Simulation summary

Q: What does ωB97X-D3(BJ) give for gaseous ReO2F3⁻ (doublet, anion of: trifluorodioxorhenium)?
A: The Re–O distance (center to ligand) is 1.703 Å, the center-to-ligand d<sub>min</sub>(Re–F) is 1.916 Å, the longest center-to-ligand Re–F distance is 1.938 Å, the smallest F–Re–F bond angle is 85 degrees, the maximum F-Re-F angle is 170 degrees and the smallest F–Re–O bond angle is 92 degrees.

Task: estimate the r²SCAN+rVV10 result for GaN, layered hexagonal structure, planar layers (constrained) (clamped to the wurtzite phase's (0001) plane at -2% biaxial strain) (remark: not checked against measurements).
Answer: energy above the wurtzite film 705.4 meV per formula unit

Q: What does HSE06 + Boltzmann transport with a constant mean free path give for Mo<sub>5</sub>Ge<sub>3</sub> in I4/mcm (r2SCAN structure) (remark: the same calculation in r2SCAN missed its lab check)?
A: The ordinary R<sub>H</sub> at 295 K (H ∥ a, low-field limit, negative if electron-like) is -5.22 ×10⁻¹⁰ m³/C, the ordinary Hall resistivity per unit field ρ<sub>H</sub>/B at 295 K for weak B along c (negative for electron-like conduction) is 1.99 ×10⁻¹⁰ m³/C and the 295 K ordinary Hall coeff. (low field, avg. over directions, − for electrons, + for holes) is -2.82 ×10⁻¹⁰ m³/C.

Q: What does transition-state theory on r²SCAN+rVV10 give for the reaction Hf(NEtMe)4 → Hf(NEtMe)3* + NEtMe* (Hf(NEtMe)4 = tetrakis(ethylmethylamido)hafnium) at a full inhibitor layer of butanal (bound by butanal → C4H7O* + ½ H2; 3.8 per nm²) on Ru (0001), bare (1.57 nm² cell, gas at 10 Pa) (remark: not checked against measurements; from a constrained structure, not a true saddle; the inhibitors move aside, over an unknown barrier; with estimated vibrations)?
A: The log10(ν / s⁻¹) of the reaction out of the adsorbed state at 250 °C is 9.7 and the log10[k(250 °C)/s⁻¹] for the adsorbed precursor state reacting is -12.5.

Task: estimate the HSE06 on r²SCAN geometries result for a Ga atom (with a share of the trapped electrons; neighbours O at 1.90, 1.93 and 2.06 Å; nearest metal Zn at 2.67 Å; 3.5 Å from the defect) at an O vacancy holding one H (charge -1; as H on metal; the missing O was bonded to 2 Ga and 1 Zn; nearest metals Ga at 1.6 Å, Zn at 2.0 Å, In at 3.0 Å, Zn at 3.2 Å and Zn at 3.4 Å) in a-InGaZnO (In:Ga:Zn = 1:1:2) (remark: such values missed their lab check; a learned potential made the glass; it may ionize in a larger cell; metals trap two of the electrons, and in HSE06 such forms are almost never as stable as charge +1; includes a lasting rearrangement of the glass; the sign means little, as η is near 1).
Answer: ⁷¹Ga quadrupole coupling constant (C_Q) 21.7 MHz and EFG asymmetry parameter η 0.94

Task: estimate the r²SCAN+rVV10 result for Si(NCO)<sub>4</sub>/hydroxylated α-Al<sub>2</sub>O<sub>3</sub>(0001), bridging OH density 15.3 nm⁻² (coverage 0.73 per nm², intact).
Answer: deformation energy of the substrate 0.04 eV, adsorbate distortion energy 0.04 eV, E<sub>int</sub> between the deformed adsorbate and surface -1.06 eV and dispersion component of the adsorption energy from the nonlocal correlation functional -0.48 eV

Task: estimate the LAK on r²SCAN geometries result for an O atom (bonded to 4 In at 2.09 to 2.40 Å) in amorphous In-Ga-Zn oxide (In:Ga:Zn = 3:1:1) (defect-free, quenched sample 4) (remark: such values missed their lab check; a learned potential made the glass).
Answer: C_Q (e²qQ/h) of ¹⁷O 2.41 MHz

Task: estimate the LAK ΔSCF on r²SCAN geometries result for the mean line of the regular Al atoms 3 to 5.5 Å from the metal in the amorphous Al2O3 in a stack of amorphous Al<sub>2</sub>O<sub>3</sub> film with TiN(001) top and bottom electrodes (remark: one small model of the interface; the stack has a lower, rebuilt form; the oxide's binding energies are probably too high).
Answer: Al 2p core-electron binding energy (CEBE) from the Fermi level, with one-line calibration to experiment 76.25 eV